Calculated properties

TlNaO in R3̄m, #166 was studied in DFT-HSE06, where its theoretical E_g (direct) equals 2.37 eV.

Within DFT-PBEsol, CdPd₂Sr₂ in Immm, #71 is found to have an ω_log of 10.1 meV and a twice the first moment of the Eliashberg function α²F(ω) of 27 meV².